Calculations on barium-site rubidium in barium thallium niobium oxide (Ba2TlNbO6) (R-3) (1 in 8) with HSE06 yield a calculated maximum bandgap in the neighbourhood of the Fermi energy of 3.273 eV, a calculated highest occupied to lowest unoccupied eigenvalue gap of 0.000 eV and a maximum spin magnetic moment on a single atom of 0.084 μ_B.

As measured, Mg0.5Zn0.5O (alloy) has a band gap of 4.5 eV (film). Calculations on a neutral vacancy on the oxygen sublattice (site 2 of 2) in magnesium zinc oxide (MgZnO2) (Pmc2_1) (32-atom cell) with r2SCAN0 yield a calculated maximum bandgap in the neighbourhood of the Fermi energy of 4.240 eV and a calculated highest occupied to lowest unoccupied eigenvalue gap of 4.240 eV.

With HSE06, we obtain for a neutral vacancy on the selenium sublattice (site 1 of 2) in Pb6S2Se3Te (P-3m1) (48-atom cell) a calculated maximum bandgap in the neighbourhood of the Fermi energy of 0.606 eV and a calculated highest occupied to lowest unoccupied eigenvalue gap of 0.606 eV.

Calculations on a neutral vacancy on the barium sublattice (6-fold site) in Ba4N2HBr (R-3m) (32-atom cell) with DD-PBE0 yield a calculated maximum bandgap in the neighbourhood of the Fermi energy of 1.022 eV, a calculated highest occupied to lowest unoccupied eigenvalue gap of 0.831 eV, a net spin magnetic moment per cell of 2 μ_B and a maximum spin magnetic moment on a single atom of 0.635 μ_B.

Calculations on chlorine-site bromine in Cs2SeF2Cl4 (I4/mmm) (1 in 16) with vdW-DF-cx yield a calculated maximum bandgap in the neighbourhood of the Fermi energy of 2.593 eV and a calculated highest occupied to lowest unoccupied eigenvalue gap of 2.593 eV.

Experiment gives undoped Al2O3 (θ, C2/m) a band gap of 7.4 eV. Calculations on aluminum-site lead (4-fold site) in θ-aluminum oxide (1 in 16) with DD-RSH-CAM (remark: doubtful) yield a calculated maximum bandgap in the neighbourhood of the Fermi energy of 3.125 eV.

Calculations on Mg substituting for Na (site 1 of 2) in Na2InRhO4 (P2/m) (1 in 8) with HSE06 yield a calculated maximum bandgap in the neighbourhood of the Fermi energy of 2.828 eV, a calculated highest occupied to lowest unoccupied eigenvalue gap of 2.828 eV, a net spin magnetic moment per cell of 1 μ_B and a maximum spin magnetic moment on a single atom of 0.737 μ_B.

With GAM, we obtain for Au substituting for Cu in K2NaCuF6 (Fm-3m) (1 in 4) a calculated maximum bandgap in the neighbourhood of the Fermi energy of 3.872 eV and a calculated highest occupied to lowest unoccupied eigenvalue gap of 0.000 eV.

Calculations on aluminum-site zinc (next to 3 As and 1 P) in Al2BPAs2 (P3m1) (1 in 8) with WC yield a calculated maximum bandgap in the neighbourhood of the Fermi energy of 0.259 eV and a calculated highest occupied to lowest unoccupied eigenvalue gap of 0.000 eV.

Calculations on Ag substituting for Cu in CuBC4N4 (P-43m) (1 in 4) with DD-RSH-CAM yield a calculated maximum bandgap in the neighbourhood of the Fermi energy of 7.242 eV and a calculated highest occupied to lowest unoccupied eigenvalue gap of 7.242 eV.

Experimentally, undoped AgInS2 (chalcopyrite, I-42d) has a band gap of 1.91 eV (300 K, direct, unpolarised light, photoconductivity). With RS-DDH, we obtain for Nb substituting for In in chalcopyrite AgInS2 (I-42d) (1 in 10) a calculated maximum bandgap in the neighbourhood of the Fermi energy of 0.824 eV, a calculated highest occupied to lowest unoccupied eigenvalue gap of 0.477 eV, a net spin magnetic moment per cell of 2 μ_B and a maximum spin magnetic moment on a single atom of 1.198 μ_B.

With HSE06, we obtain for tungsten-site tantalum (next to 6 Se) in a sheet of W2Mo3S2Se8 (25% Ta) a calculated maximum bandgap in the neighbourhood of the Fermi energy of 1.817 eV and a calculated highest occupied to lowest unoccupied eigenvalue gap of 0.000 eV.